Calculated properties

When a freestanding (100) thin film (t = 1.73 nm) of NbAs [I41md] (10 atomic layers) is calculated with PBEsol on rescaled r2SCAN geometries (remark: this method missed its lab check on elements' work functions), the work function is 4.61 eV. We ran harmonic transition-state theory on RPBE//rev-vdW-DF2 on ZrF* decomposition into Zr* and F* on the Al-terminated (110) surface of D0₂₃-structured ZrAl3 and found that its lg(k_fwd/s⁻¹) at 200 °C is -3.9, its lg(k_fwd/s⁻¹) at 300 °C is -1.1, its lg(k_fwd/s⁻¹) at 400 °C is 0.9 and its log10(k_rev/s⁻¹) at 300 °C, per site at unit coverages is 7.1.